CdO (space group Fm-3m) (-4.5% uniaxial strain along [001], other dimensions held) was studied in r2SCAN, where its E_strain equals 21.85 meV atom⁻¹ and its longitudinal stress in uniaxial tension (+) or compression (−) equals -13.07 GPa.